First-principles data

We ran transition-state theory on r²SCAN+rVV10 on the reaction MoO2Cl2 → MoO2Cl* + Cl* at a full inhibitor layer of bis(dimethylamino)dimethylsilane (bound by SiMe2(NMe2)2 + H* → SiC4H12N* + C2H7N; 1.7 per nm²) on a-HfO$_2$ (6.7 OH/nm²) (1.19 nm² slab cell, gas phase at 10 Pa) (remark: not checked against measurements; from a constrained structure, not a true saddle; in the adsorbed product the ligand only bridges to the surface; no saddle was found; one patch of a glass that a learned potential made; the product can fall back, so it assumes a further step that takes 1 s; with estimated vibrations) and found that its log10 of the net rate per site in s⁻¹ at 250 °C, ignoring competing reactions is -1.2, its log10 of the net rate per site in s⁻¹ at 400 °C, ignoring competing reactions is -2.5 and its log10 of the net rate per site in s⁻¹ at 550 °C, ignoring competing reactions is -4.5.